DFT results

* gas-phase reaction TeMeCl → TeMe + Cl: a collision-limit estimate on ωB97M(2)//PBE0-D3(BJ) (remark: not checked against measurements; spin-orbit coupling is treated only roughly) log₁₀ of the upper-bound high-pressure-limit rate coefficient in s⁻¹ at 200 °C -12.6, log₁₀ of the upper-bound high-pressure-limit rate coefficient in s⁻¹ at 300 °C -7.6, log₁₀ of the upper-bound high-pressure-limit rate coefficient in s⁻¹ at 400 °C -4.2
* baddeleyite-type hafnium oxide, N substituting for O, on the O site with 4 Hf neighbours at a mean 2.20 Å, net spin 1 μB at charge 0 and 0 μB at charge -1, in a metastable form at charge 0: HISS (remark: one charge is never the lowest (negative U); such values missed their lab check) classical (Franck-Condon) emission energy for radiative electron capture at charge 0 3.06 eV, vertical photoionization energy for electron emission from charge state -1 5.75 eV
* GaN(0001), with OH on three in four of the top Ga atoms and H2O on the rest, after adsorbing 7.6 HCl per nm², reaction HCl(g) → HCl(surface, split or whole), 1.05 nm² cell: r²SCAN+rVV10 (remark: not checked against measurements; a rebuilt layer, which a real surface needn't reach; the polar slab has an unscreened field; the starting surface has a lower form) mean energy of reaction for building up this coverage from zero -1.07 eV, mean differential reaction energy over the coverage step from 5.7 per nm² to this coverage 0.00 eV
* BN (F-43m), interstitial O: r2SCAN Q_Bader(O), q = +1 -1.09 e, Q_Bader(O), q = 0 -1.22 e, Q_Bader(O), q = -2 -1.74 e
* the aqueous equilibrium [Cu(NH3)2(H2O)4]²⁺ + NH3 ⇌ [Cu(NH3)3(H2O)2]²⁺ + 2 H2O: PBE0-D3(BJ)/SMD//B3LYP-D4 with 12 explicit outer waters (remark: the same calculation in ωB97M-V/SMD missed its lab check; the method's mean absolute error on like measurements is 2.2 log units) log₁₀ K_bind (25 °C) 6.4
* gas-phase reaction CH3CH(CH3)NHCCH → CH3CHCH3 + CHCNH: a collision-limit estimate on ωB97M-V//PBE0-D3(BJ) with Lindemann falloff (remark: not checked against measurements) log k upper limit (base 10, k in s⁻¹) at 300 °C and 100 Pa N2 -6.0
* chlorine-passivated Si0.5Ge0.5(100)-(2×1) surface with a single Cl on every dimer atom, reaction Cl* + SiH3Me → H* + SiH2MeCl (SiH3Me = methylsilane), 1.22 nm² cell: ωB97M-V//r²SCAN+rVV10 (remark: r2SCAN+rVV10 missed its lab check on barriers; one random arrangement of the alloy) ΔE‡ (from the adsorbed state) 1.23 eV, energy of the transition state with respect to the separated reactants 1.01 eV
* the gas-phase reaction Ag(OtBu) → Ag(OH) + Me2C=CH2: transition-state theory on r²SCAN-D4//ωB97M-V (remark: not checked against measurements; the program warned about an electronic state) decadic logarithm of k∞ in s⁻¹ at a temperature of 200 °C -7.0, decadic logarithm of k∞ in s⁻¹ at a temperature of 300 °C -3.4, decadic logarithm of k∞ in s⁻¹ at a temperature of 400 °C -0.8